Computed values

GGA-PBEsol predicts that WRu2 (space group P-1) has a lowest optical phonon at the zone centre (negative if imaginary) of 26.54 cm⁻¹. GGA-PBEsol gives Fr2Au6Se3S (space group Cm) a lowest optical phonon at the zone centre (negative if imaginary) of 14.66 cm⁻¹. HSE gives ScCuTe2 (space group P-421m) a lowest optical phonon at the zone centre (negative if imaginary) of 49.56 cm⁻¹. PET-OMat-S (machine-learned potential) predicts that In4AlP2As3 (space group R3m) has a lowest optical phonon at the zone centre (negative if imaginary) of 33.70 cm⁻¹, a mean lattice thermal conductivity at 300 K of 19.12 W/(m K), a lattice thermal conductivity across the c axis at 300 K of 21.81 W/(m K), a lattice thermal conductivity along the c axis at 300 K of 13.76 W/(m K) and a mean lattice thermal conductivity at 300 K with a single isotope of each element of 19.16 W/(m K). SevenNet-l3i5 (machine-learned potential) predicts that Ta2Ni3Ir (space group R-3m) (in the Ta2CoNi3 lattice) has a lowest optical phonon at the zone centre (negative if imaginary) of -43.01 cm⁻¹. GGA-PBEsol predicts that Rb3CuI2 (space group Immm) has a lowest optical phonon at the zone centre (negative if imaginary) of 34.05 cm⁻¹. GGA-PBEsol gives ScIn3O6 (space group P-6m2) a lowest optical phonon at the zone centre (negative if imaginary) of 68.42 cm⁻¹, a mean electronic relative permittivity of 4.889 and a long-wavelength refractive index (mean over directions) of 2.211. GGA-PBEsol gives MgCdZn2O4 (space group P3m1) a lowest optical phonon at the zone centre (negative if imaginary) of 46.73 cm⁻¹, a mean lattice thermal conductivity at 300 K of 12.80 W/(m K), a lattice thermal conductivity across the c axis at 300 K of 16.49 W/(m K), a lattice thermal conductivity along the c axis at 300 K of 5.398 W/(m K) and a mean lattice thermal conductivity at 300 K with a single isotope of each element of 13.54 W/(m K). Stillinger-Weber (force field) predicts that Cd3Hg2SeTe4 (space group R3m) has a lowest optical phonon at the zone centre (negative if imaginary) of 25.86 cm⁻¹. PET-OMat-S (machine-learned potential) predicts that Ti3Cd2 (space group R-3m) (in the Ti3Al2 lattice) has a lowest optical phonon at the zone centre (negative if imaginary) of 124.2 cm⁻¹. GGA-PBEsol predicts that InAl2B2As5 (space group R3m) ([11-20]–[0001] shear strain: +3.38%) has a lowest optical phonon at the zone centre (negative if imaginary) of 32.85 cm⁻¹. PET-OMat-S (machine-learned potential) predicts that CaYRh2 (space group P4/mmm) has a lowest optical phonon at the zone centre (negative if imaginary) of 107.1 cm⁻¹. HSE predicts that Ga5AlP2As4 (space group R3) (+3.6% uniaxial strain parallel to [1-100]) has a lowest optical phonon at the zone centre (negative if imaginary) of 67.94 cm⁻¹. r²SCAN predicts that Zn3Ir (space group I4/mmm) (on the lattice of Zn3Al) has a lowest optical phonon at the zone centre (negative if imaginary) of 80.29 cm⁻¹, a resistivity from phonons at 300 K (in the basal plane) of 26.95 μΩ cm, a resistivity from phonons at 300 K (along c) of 20.21 μΩ cm, an electron-phonon coupling constant λ of 0.738 and an electrons' mean free path at 300 K of 4.862 nm. r²SCAN gives ZrTi3Si4 (space group Cm) (uniaxial ε_[100] = +2%, ε⊥ = 0) a lowest optical phonon at the zone centre (negative if imaginary) of 162.8 cm⁻¹. r²SCAN predicts that ScGaAl2N4 (space group P3m1) (+0.5% uniaxial strain along [0001]) has a lowest optical phonon at the zone centre (negative if imaginary) of 114.7 cm⁻¹, a mean lattice thermal conductivity at 300 K of 73.29 W/(m K), a lattice thermal conductivity across the c axis at 300 K of 93.37 W/(m K), a lattice thermal conductivity along the c axis at 300 K of 33.13 W/(m K) and a mean lattice thermal conductivity at 300 K with a single isotope of each element of 74.92 W/(m K). GGA-PBEsol gives Rb2HgGeSe4 (space group I-42m) a lowest optical phonon at the zone centre (negative if imaginary) of 36.27 cm⁻¹, a mean electronic relative permittivity of 6.138, a long-wavelength refractive index (mean over directions) of 2.478 and a birefringence (extraordinary less ordinary index) of 0.482. MACE-MPA-0 (machine-learned potential) gives NiAuTe (space group P4/nmm) a lowest optical phonon at the zone centre (negative if imaginary) of 31.03 cm⁻¹. GGA-PBEsol predicts that Mg2STe (space group P3m1) (biaxially strained by +2.25% in the (0001) plane, cell otherwise fixed) has a lowest optical phonon at the zone centre (negative if imaginary) of 64.39 cm⁻¹. PET-MAD-S 1.6 (machine-learned potential) gives K2PbGeBr6 (space group R3) (at 3 GPa) (remark: doubtful) a lowest optical phonon at the zone centre (negative if imaginary) of 18.04 cm⁻¹. r²SCAN predicts that Ba4Pd4Te3Se (space group Imm2) has a lowest optical phonon at the zone centre (negative if imaginary) of 51.02 cm⁻¹. PET-OMat-S+D3(BJ) (machine-learned potential) predicts that HfSn4S6Se4 (space group P3m1) (-1.5% biaxial strain in the (0001) plane) has a lowest optical phonon at the zone centre (negative if imaginary) of 13.86 cm⁻¹. rVV10 predicts that Bi3InS6 (space group R3m) has a lowest optical phonon at the zone centre (negative if imaginary) of 19.64 cm⁻¹. r²SCAN gives Mg2AgAlSe4 (space group I-42m) (biaxially strained by +2.4% in the (001) plane, cell otherwise fixed) a lowest optical phonon at the zone centre (negative if imaginary) of 50.80 cm⁻¹, a mean electronic relative permittivity of 5.018, a long-wavelength refractive index (mean over directions) of 2.240 and a birefringence (extraordinary less ordinary index) of -0.064. GGA-PBEsol gives GaSc4InN6 (space group P3m1) a lowest optical phonon at the zone centre (negative if imaginary) of 82.91 cm⁻¹. GGA-PBEsol predicts that NbV5 (space group P-3m1) has a lowest optical phonon at the zone centre (negative if imaginary) of 140.5 cm⁻¹. GGA-PBEsol gives GaAl2N2P (space group I-4m2) a lowest optical phonon at the zone centre (negative if imaginary) of 158.6 cm⁻¹. HSE predicts that Cd4MgZnSe5Te (space group Cm) has a lowest optical phonon at the zone centre (negative if imaginary) of 37.03 cm⁻¹. SevenNet-l3i5 (machine-learned potential) gives PtGaAl2 (space group Cmcm) a lowest optical phonon at the zone centre (negative if imaginary) of 47.81 cm⁻¹. GGA-PBEsol gives Ta2O5 (space group Cmmm) (+1.2% shear strain between [100] and [010]) a lowest optical phonon at the zone centre (negative if imaginary) of 13.67 cm⁻¹, a mean lattice thermal conductivity at 300 K of 13.03 W/(m K) and a mean lattice thermal conductivity at 300 K with a single isotope of each element of 13.04 W/(m K). Measurements on Ta2O5 (phase not stated) find a thermal conductivity of 0.2 W/(m K) (thin film coating, photothermal displacement). CHGNet 0.3.0 (machine-learned potential) gives MnGaO3 (space group P63/mmc) (in the NiGaO3 lattice) a lowest optical phonon at the zone centre (negative if imaginary) of -54.62 cm⁻¹. HSE gives La2O (space group P63mc) a lowest optical phonon at the zone centre (negative if imaginary) of 13.42 cm⁻¹.